Ru in place of one W atom 5.1 Å below the Si-terminated tetragonal WSi2(112) surface / BEEF-vdW on rescaled rev-vdW-DF2 geometries (remark: the same calculation in rev-vdW-DF2 missed its lab check on pure metals) / substitution energy (Ru taken from solid Ru, W returned to solid W): -0.38 eV
4H-silicon carbide, nearest-neighbor Ge_Si–V_C pair, 4H polytype, charge -1, spin 1/2, on the hexagonal site of C and the hexagonal site of Si, about C1 symmetry, nucleus: Si with 3 C at 1.91 to 2.02 Å and 1 Si at 2.56 Å, 2.96 Å from the atom with the most spin / r²SCAN on HSE06 geometries (remark: the isotropic part lacks core polarization) / isotropic ²⁹Si hyperfine coupling a: 11.2 MHz / axial ²⁹Si hyperfine coupling b (A∥ = a + 2b): -2.35 MHz
a-In-Zn-O (In:Zn = 1:3) containing an O_i defect, at a site where it rests at charge 0 as a peroxide ion, with O bonded to Zn at 1.98 Å, In at 2.18 Å, and O bonded to Zn at 1.94 Å, Zn at 2.08 Å, In at 2.27 Å / HSE06 hybrid DFT (remark: a learned potential made the glass; not checked against measurements, and a related check on crystals missed; one site in one model; includes a lasting rearrangement of the glass) / transition level above valence band (0/-2): 1.40 eV
CHBrI → CHBr + I (gas phase) / r²SCAN-D4//ωB97X-D3(BJ) (remark: not checked against measurements; a ground state's spin is unsure) / bond dissociation energy at 0 K: 2.53 eV
the gas-phase dissociative electron attachment e⁻ + 1-C4F8 → CF2CFCF2CF2 + F⁻, parent molecule: octafluoro-1-butene / B2GP-PLYP-D3(BJ)//ωB97X-D3(BJ) (remark: not checked against measurements) / thermochemical threshold energy at 0 K: 1.88 eV
F on O's site in amorphous In-Ga-Zn oxide (In:Ga:Zn = 1:3:6), at an O site originally bonded to Ga at 1.87 Å, Ga at 1.92 Å, Zn at 2.02 Å, In at 2.42 Å, Fermi level at the conduction band minimum, against ½F2 and ½O2 / r2SCAN meta-GGA (remark: a learned potential made the glass; not checked against measurements; one site in one model; may include the glass's own relaxation) / formation energy (charge +1): -0.49 eV
CoCp2 adsorbed on fluorinated monoclinic HfO2(001), with 7.6 bridging F per nm², coverage 0.95 per nm², intact / r²SCAN+rVV10 (remark: one of several forms of this termination; the surface is metastable, as it has a lower form) / net Bader charge on the adsorbate: 0.15 e / vacuum level shift on adsorption: -1.15 eV / magnitude of the adsorbate's Hirshfeld spin moment: 0.92 μB
amorphous In-Ga-Zn oxide (In:Ga:Zn = 3:2:1), In atom (bonded to 5 O; 2.87 Å from the defect) at interstitial H (charge +1; as a hydroxyl; nearest metals Ga at 2.4 Å, In at 2.6 Å, In at 2.9 Å, In at 2.9 Å and In at 3.1 Å) / r2SCAN meta-GGA (remark: such values missed their lab check, which had only other elements; a learned potential made the glass; includes a lasting rearrangement of the glass) / quadrupole coupling C_Q of ¹¹⁵In: -286 MHz / field-gradient asymmetry η: 0.19
amorphous Ga-Zn mixed oxide with a molar Ga-to-Zn ratio of 1:1, O atom (bonded to 3 Ga; 2.86 Å from the defect) at interstitial H (charge +1; as a hydroxyl; nearest metals Ga at 2.2 Å, Zn at 2.4 Å, Zn at 2.5 Å, Zn at 2.6 Å and Ga at 2.7 Å) / r2SCAN meta-GGA (remark: such values missed their lab check; a learned potential made the glass) / quadrupole coupling C_Q of ¹⁷O: 4.84 MHz / field-gradient asymmetry η: 0.50
rutile magnesium fluoride, point defect C_F / HSE06 hybrid DFT (remark: the host's gap may be too narrow) / transition level above valence band (+3/+2): 3.34 eV / transition level below conduction band (+3/+2): 6.13 eV / transition level above valence band (0/-1): 7.13 eV / transition level below conduction band (0/-1): 2.34 eV
fluorinated In₂O₃(111) surface of the bixbyite phase at a F coverage of 3.4 nm⁻², reaction In* + F* + Hacac(g) → In(acac)* + HF(g) at a top In atom (originally bonded to 3 O and 3 F), A = 1.78 nm² per surface cell / RPBE//r²SCAN+rVV10 (remark: not checked against measurements; a state may be metastable) / reaction energy of the ligand's uptake: 0.74 eV
an isolated pair of neutral Ne and Te atoms, lowest electronic state found, spin-unrestricted / scalar-relativistic PBE0 (remark: unlike r2SCAN's) / net number of unpaired spins (0.3 Å apart): 0.00
molybdenum disilicide (MoSi₂) [I4/mmm], randomly distributed Si_Mo substitutional defects, 5.8 defects per 100 lattice sites, i.e. 17% of the Mo sublattice / DFT (PBEsol) / root-mean-square displacement of the atoms from their lattice sites: 0.14 Å / largest principal strain against the perfect crystal at equal volume (in any cell, uncertain by up to 2 points): 1.1 %
Ru substitutional at the Pt site of freestanding single-layer 1T-PtSe₂ / HSE06 hybrid DFT / highest stable charge: 0.00 e / lowest stable charge: -1 e
gas-phase reaction GeFCl3 → GeCl3 + F / ωB97M-V//PBE0-D3(BJ) / bond dissociation enthalpy at 298 K: 493.7 kJ/mol / Gibbs energy of reaction at 298 K and 1 bar: 450 kJ/mol / Gibbs energy of reaction at 500 K and 1 bar: 421 kJ/mol / Gibbs energy of reaction at 700 K and 1 bar: 391 kJ/mol
wurtzite ZnO with Na on 16.7% of the cation sites and Ga on 16.7% of the cation sites, stress-free, one quasi-random Zn32Na8Ga8O48 cell / r²SCAN+rVV10 (remark: the same calculation in HSE06 missed its lab check) / calculated band gap (counting any defect levels): 0.69 eV